[GW (G0W0 from r²SCAN)] ZnS (P3m1) (remark: doubtful: the k-mesh, or the interpolation on it, may be too coarse): theoretical direct band gap = 3.543 eV [experiment: ZnS (sphalerite, F-43m): band gap = 3.6 eV]
[DD-r²SCANH] SrY₂F₈ (P4/mmm): theoretical direct band gap = 12.08 eV